Calculated properties

At the transition-state theory on ωB97M(2)//PBE0-D3(BJ) level, the gas-phase reaction InMe2(StBu) → InMe2(SH) + Me2C=CH2 (remark: not checked against measurements) shows a log10 of the high-pressure-limit unimolecular rate constant k∞ in s⁻¹ at 200 °C of -13.1, a log10 of the high-pressure-limit unimolecular rate constant k∞ in s⁻¹ at 300 °C of -8.2 and a log10 of the high-pressure-limit unimolecular rate constant k∞ in s⁻¹ at 400 °C of -4.8.
According to transition-state theory on PBE0-D3(BJ), the gas-phase reaction BMe2(tBu) → BHMe2 + Me2C=CH2 (remark: not checked against measurements) has a log10 of the high-pressure-limit unimolecular rate constant k∞ in s⁻¹ at 200 °C of -2.4, a log10 of the high-pressure-limit unimolecular rate constant k∞ in s⁻¹ at 300 °C of 0.1 and a log10 of the high-pressure-limit unimolecular rate constant k∞ in s⁻¹ at 400 °C of 1.8.
According to transition-state theory on ωB97M-V//PBE0-D3(BJ), the gas-phase reaction GaMe2(NHEt) → GaHMe2 + HN=CHMe (remark: not checked against measurements) has a log10 of the high-pressure-limit unimolecular rate constant k∞ in s⁻¹ at 200 °C of -4.1, a log10 of the high-pressure-limit unimolecular rate constant k∞ in s⁻¹ at 300 °C of -1.1 and a log10 of the high-pressure-limit unimolecular rate constant k∞ in s⁻¹ at 400 °C of 1.0.
According to transition-state theory on r2SCAN-D4//PBE0-D3(BJ), the gas-phase reaction BMe2(OEt) → BHMe2 + MeCHO (remark: not checked against measurements) has a log10 of the high-pressure-limit unimolecular rate constant k∞ in s⁻¹ at 200 °C of -10.3, a log10 of the high-pressure-limit unimolecular rate constant k∞ in s⁻¹ at 300 °C of -6.1 and a log10 of the high-pressure-limit unimolecular rate constant k∞ in s⁻¹ at 400 °C of -3.2.
At the transition-state theory on PBE0-D3(BJ) level, the gas-phase reaction Sb(vinyl)3 → SbH(vinyl)2 + C2H2 (remark: not checked against measurements) shows a log10 of the high-pressure-limit unimolecular rate constant k∞ in s⁻¹ at 200 °C of -19.1, a log10 of the high-pressure-limit unimolecular rate constant k∞ in s⁻¹ at 300 °C of -13.3 and a log10 of the high-pressure-limit unimolecular rate constant k∞ in s⁻¹ at 400 °C of -9.2.
According to transition-state theory on ωB97M-V//PBE0-D3(BJ), the gas-phase reaction BiH2(OH) → BiH + H2O (remark: not checked against measurements; the products need a change of spin) has a log10 of the high-pressure-limit unimolecular rate constant k∞ in s⁻¹ at 200 °C of -4.4, a log10 of the high-pressure-limit unimolecular rate constant k∞ in s⁻¹ at 300 °C of -1.3 and a log10 of the high-pressure-limit unimolecular rate constant k∞ in s⁻¹ at 400 °C of 0.9.
At the transition-state theory on PBE0-D3(BJ) level, the gas-phase reaction Hf(MeCp)(OtBu)3 → Hf(MeCp)(OH)(OtBu)2 + Me2C=CH2 (remark: not checked against measurements) shows a log10 of the high-pressure-limit unimolecular rate constant k∞ in s⁻¹ at 200 °C of -14.2, a log10 of the high-pressure-limit unimolecular rate constant k∞ in s⁻¹ at 300 °C of -9.4 and a log10 of the high-pressure-limit unimolecular rate constant k∞ in s⁻¹ at 400 °C of -6.0.
At the transition-state theory on r2SCAN-D4//PBE0-D3(BJ) level, the gas-phase reaction Zn(OiPr)2 → ZnH(OiPr) + Me2CO (remark: not checked against measurements) shows a log10 of the high-pressure-limit unimolecular rate constant k∞ in s⁻¹ at 200 °C of -1.0, a log10 of the high-pressure-limit unimolecular rate constant k∞ in s⁻¹ at 300 °C of 1.4 and a log10 of the high-pressure-limit unimolecular rate constant k∞ in s⁻¹ at 400 °C of 3.2.
According to transition-state theory on ωB97M(2)//PBE0-D3(BJ), the gas-phase reaction Sb(NEt2)3 → SbH(NEt2)2 + EtN=CHMe (remark: not checked against measurements) has a log10 of the high-pressure-limit unimolecular rate constant k∞ in s⁻¹ at 200 °C of -15.2, a log10 of the high-pressure-limit unimolecular rate constant k∞ in s⁻¹ at 300 °C of -10.2 and a log10 of the high-pressure-limit unimolecular rate constant k∞ in s⁻¹ at 400 °C of -6.6.
At the transition-state theory on CCSD(T)//PBE0-D3(BJ) level, the gas-phase reaction HfCl3(NHMe) → HfHCl3 + HN=CH2 (remark: not checked against measurements; the saddle lies below the separated products) shows a log10 of the high-pressure-limit unimolecular rate constant k∞ in s⁻¹ at 200 °C of -8.4, a log10 of the high-pressure-limit unimolecular rate constant k∞ in s⁻¹ at 300 °C of -4.6 and a log10 of the high-pressure-limit unimolecular rate constant k∞ in s⁻¹ at 400 °C of -2.0.
According to transition-state theory on ωB97M(2)//PBE0-D3(BJ), the gas-phase reaction SiMe3(O2CH) → SiHMe3 + CO2 (remark: not checked against measurements) has a log10 of the high-pressure-limit unimolecular rate constant k∞ in s⁻¹ at 200 °C of -13.4, a log10 of the high-pressure-limit unimolecular rate constant k∞ in s⁻¹ at 300 °C of -8.8 and a log10 of the high-pressure-limit unimolecular rate constant k∞ in s⁻¹ at 400 °C of -5.5.
At the transition-state theory on CCSD(T)//PBE0-D3(BJ) level, the gas-phase reaction Hf(nPr)4 → HfH(nPr)3 + propene (remark: not checked against measurements; the saddle lies below the separated products) shows a log10 of the high-pressure-limit unimolecular rate constant k∞ in s⁻¹ at 200 °C of 0.1, a log10 of the high-pressure-limit unimolecular rate constant k∞ in s⁻¹ at 300 °C of 2.3 and a log10 of the high-pressure-limit unimolecular rate constant k∞ in s⁻¹ at 400 °C of 3.9.